bismuth monoselenide (BiSe) in #225 by PET-OMAD-S (machine-learned potential) (remark: doubtful: it includes the strain energy of another functional's geometry) -> ΔHf -0.20 eV atom⁻¹ [experiment: BiSe (P-3m1): formation enthalpy = -48.1 kJ/mol (298.15 K, direct synthesis calorimetry)]
dhcp aluminum in #194 by MEAM (force field) -> isotropic shear modulus μ (Hill approximation) 30.98 GPa, isotropic Young's modulus in the Voigt–Reuss–Hill (VRH) scheme 82.19 GPa, ΔE vs. FCC 15.59 meV atom⁻¹, Poisson's ratio (Voigt–Reuss–Hill average) 0.326, longitudinal acoustic velocity (polycrystalline average) 6.674 km/s, speed of sound (shear waves, polycrystal) 3.388 km/s [experiment: Al (Fm-3m): shear modulus = 25 GPa, Young's modulus = 69 GPa (wire), Poisson's ratio = 0.345 (293 K, isotropic aggregate), longitudinal speed of sound = 6.42 km/s (298 K), transverse speed of sound = 3111 m/s (isotropic, derived from tabulated elastic moduli)]
Ta₂NbCN₂ in #6, biaxially strained by +1.5% in the (100) plane by PBE -> mean atomic volume 12.0 A^3/atom
Hf₃NbN₄ in #166 by RPBE -> mean atomic volume 11.7 A^3/atom
Ba₁₀InAl₁₀Pb in #25 by MACE-MPA-0 (machine-learned potential) -> bulk modulus B 29 GPa
germanium monotelluride (GeTe) in #62 by LDA (remark: doubtful: it includes the strain energy of another functional's geometry) -> energy relative to the R3m phase 15.09 meV atom⁻¹
wurtzite CdS in P63mc, -2.4% uniaxial strain along [11-20], other dimensions held by PBEsol (remark: doubtful) -> εs 9.3 [experiment: unstrained CdS (P63mc): static permittivity = 8.9 (300 K)]
PtCoNi₂Ge₂Si₂ in #6, biaxially strained by -0.5% in the (010) plane by PET-OMat-S (machine-learned potential) -> mean atomic volume 13.6 A^3/atom